Calculated properties

## zincblende ZnTe, point defect P<sub>Te</sub>, charge -1, defect conc. 1E20 cm-3, w/o free-carrier scattering
PBEsol (partly with r²SCAN force constants) + T-matrix and Boltzmann transport results
remark: the same calculation in r2SCAN missed its lab check on dopants that give free carriers
average phonon-defect scattering rate at 0.5 THz due to the mass difference only: 0.053 ns⁻¹
average phonon-defect scattering rate at 1 THz due to the mass difference only: 1.0 ns⁻¹
average phonon-defect scattering rate at 1.5 THz due to the mass difference only: 8.1 ns⁻¹
average phonon-defect scattering rate at 2 THz due to the mass difference only: 24 ns⁻¹